When Ti at the Zr position (Ti_Zr) in m-ZrO2 (charge +1, spin 1/2, about C1 symmetry, nucleus: Zr with 7 O at 2.04 to 2.26 Å, 2.26 Å from the atom with the most spin) is calculated with PBEsol on HSE06 geometries (remark: hardly checked against measurements for such a metal; a lower, rearranged state exists; the isotropic part lacks core polarization), the ⁹¹Zr dipolar hyperfine term T (A∥ = a_iso + 2T) is 0.22 MHz.